Computed values

Task: estimate the RPBE result for monoclinic TlGaSe2 (remark: it relaxed far from the starting structure).
Answer: formation energy per atom -0.59 eV/atom

Task: estimate the vdW-DF-cx result for hexagonal GeO2.
Answer: formation energy per atom -1.68 eV/atom
Experimentally, it has a formation enthalpy of -551 kJ/mol (hexagonal, 298 K).

Q: What does PBE+D3 give for UAs2 [P4/nmm, No. 129]?
A: The formation energy per atom is -0.65 eV/atom.
In experiments on UAs2 (P4/nmm), the formation enthalpy is -252 kJ/mol, or -0.8706 eV/atom (298 K).

Q: What does r²SCAN+rVV10 give for L21 Ru2MnGa?
A: The Mn spin magnetic moment ms is 2.98 μB.